{"formula": "AgCd4Cu", "sg": "C2/m, No. 12", "xc": "PBEsol", "bulk modulus B0 [GPa]": 88}
{"formula": "PbSi8C", "sg": "R3m", "xc": "PET-MAD-S 1.6 (machine-learned potential)", "bulk modulus B0 [GPa]": 82}
{"formula": "Co5Zr", "sg": "P6/mmm, No. 191", "xc": "PBEsol", "bulk modulus B0 [GPa]": 204}
{"formula": "B2PbTe4", "sg": "I422, No. 97", "xc": "PBEsol", "bulk modulus B0 [GPa]": 38}